Simulation summary

crystal & case & theory & remark & thermodynamically stable charge state for all Fermi levels in the Si₀.₅Ge₀.₅ gap [e] \\
\hline
SiO2 on Si0.5Ge0.5(001) strained to Si & Si dangling bond (backed by two Si and one Ge, a centre of the Pb family) with N in place of the Si near the interface, 0.9 Å into the Si0.5Ge0.5 from interface 1 & TASK & one site in one model; shallow levels aren't counted & 0.00 \\